DFT results

According to B3LYP-D4/C-PCM, the second intermediate in the aqueous cleavage of the Ga-O bond of Ga(OH)F(H2O)-OGa(OH)2(H2O) (a cluster model of Ga2O3) by H2O2 (keeping its O-O bond) (3 further explicit waters, etchant at 1 mol/L, a path on which the metal first binds the new group; at this point: with the bond whole and a new group other than water on the metal) has a Ga–O_LG distance (LG: leaving group) of 1.976 Å.